Calculated properties

compound; symmetry; system; method; remark; result
a free-standing (001) film of 8 cation layers cut from polar orthorhombic (Pca21) ZrO2; -; polar axis c, bare, faces named by its polarization as cut; r2SCAN+rVV10; "not checked against measurements; the film left that phase as it relaxed, and what it became depends on the search"; "cation interlayer distance d_1,2, counted from the positive polar face 2.667 angstrom; cation interlayer distance d_2,3, counted from the positive polar face 2.661 angstrom; cation interlayer distance d_3,4, counted from the positive polar face 2.652 angstrom; cation interlayer distance d_4,5, counted from the positive polar face 2.652 angstrom; cation interlayer distance d_5,6, counted from the positive polar face 2.657 angstrom; cation interlayer distance d_6,7, counted from the positive polar face 2.645 angstrom"
amorphous In-Ga-Zn-O (In:Ga:Zn = 3:1:2); -; "O atom (of a hydroxyl; neighbours Zn at 1.99 Å (which has 5 O), In at 2.21 Å (6 O), In at 2.45 Å (6 O); H at 0.967 Å; 0.97 Å from the defect) at interstitial H (charge +1; as a hydroxyl; nearest metals Zn at 2.5 Å, Ga at 2.5 Å, In at 2.6 Å, In at 2.8 Å and In at 2.9 Å)"; LAK ΔSCF on r2SCAN geometries; "a learned potential made the glass; without the cell's charged background, about 0.2 eV higher per unit of positive charge"; O 1s core-level shift (CLS) from the mean O binding energy in the pristine film 1.79 eV
Si(100)-(2×1):H with H–Si–Si–H dimers; -; "C atom (in C5H9O2; bonded to 3 H and C; one of 2 alike) of reacted acetylacetone (enol) (turned into C5H9O2 (with H from the slab, on Si)), 0.85 nm⁻² coverage"; r2SCAN ΔSCF on r2SCAN+rVV10 geometries; other products may be lower; binding energy Eb of the carbon 1s level with respect to the vacuum level of the surface without adsorbates (calibrated to one measured line) 289.22 eV
Si-doped In₂O₃ (Ia-3, 9.5×10²⁰ cm⁻³, 3.12% of In sites substituted); -; ordered array of neutral impurities, 6 nearest-neighbor O, pure host's r2SCAN lattice, local symmetry -3, spin-orbit coupling neglected; LAK on r2SCAN geometries; "not checked against measurements; another form is close in energy, and other methods may prefer it"; "VBM energy of the doped crystal relative to the pristine VBM, after alignment at the host cores 0.011 eV; VBM spectral weight 88 %; proportion of the VBM wavefunction residing on Si 0.0 %; CBM shift upon doping, with host-core alignment -0.075 eV; unfolded spectral weight of the conduction band minimum 98 %; CBM weight on Si 1.1 %"
α-cristobalite-type SiO₂(101) with a surface chlorine concentration of 4.9 × 10¹⁸ atoms m⁻²; -; O atom (bonded to Si and Cl of the surface) of reacted atomic O (turned into ClO (with Cl from the slab, on Si)), 0.61 nm⁻² coverage; r2SCAN ΔSCF on r2SCAN+rVV10 geometries; "not checked against measurements; other products may be lower; less sure, as electrons probably drifted into a level that the hole pulls down"; "O 1s chemical shift referenced to the oxygen atom bonded to 2 H in the free H₂O molecule -0.56 eV; final-state relaxation contribution to the O 1s chemical shift from oxygen bonded to 2 hydrogen atoms in the free H₂O molecule -2.78 eV"
InGaZnO4; P2/m; Sn on In's site next to Zn on Ga's site, Ga and Zn ordered in rows, charge +1, spin 1/2, on the In site with 6 O at a mean 2.19 Å, about Cs symmetry, nucleus: Sn with 6 O at 2.07 to 2.11 Å, part of the defect, 5.81 Å from the atom with the most spin; PBEsol on HSE06 geometries; "not a gapped ground state in this method; the isotropic part lacks core polarization"; "isotropic ¹¹⁹Sn hyperfine coupling constant A_iso 16.1 MHz; anisotropic ¹¹⁹Sn hyperfine coupling constant b (A∥ = a + 2b) -0.32 MHz"
Zr₃Cu₂Zn; Fd3̄m; r2SCAN-relaxed structure; r2SCAN + Boltzmann transport with a constant relaxation time; this method missed its lab check on Hall coefficients for a constant mean free path; ordinary RH at 295 K (low-field limit, negative if electron-like) -0.999 ×10⁻¹⁰ m³/C
fragmentation of a free CdO molecule into atomic cadmium and the O⁻ anion upon electron capture; -; -; PBE0-D3(BJ)//ωB97X-D3(BJ); "not checked against measurements; the neutral has a lower form"; thermodynamic energy threshold E_thr at 0 K -0.53 eV